Crystal; Functional; Remark; ε(0)
a-Al26.6La12Si2.9O48N10.5; r²SCAN; a learned potential made the glass; 14.129
amorphous Al61Hf27Ti12 oxide; r²SCAN; a learned potential made the glass; 13.283
a-Ge-Al-Ti-O (cation ratio Ge:Al:Ti = 81:12:7); r²SCAN; a learned potential made the glass; 6.046
a-Se-Sb-Ga-S (24 at.% Sb, 19 at.% Ga and 7 at.% S, balance Se); r²SCAN; a learned potential made the glass; 21.584
amorphous Hf57Ti24Al11Si8 oxide; r²SCAN; a learned potential made the glass; 17.811
amorphous niobium titanium tantalum tellurium oxide (Nb0.19Ti0.12Ta0.06Te0.63O2.125); r²SCAN; a learned potential made the glass; 25.147
a-Si-Ca-O (cation ratio Si:Ca = 78:22); r²SCAN; a learned potential made the glass; 5.649
a-Se-Ge-As (38 at.% Ge and 21 at.% As, balance Se); r²SCAN; a learned potential made the glass; 15.339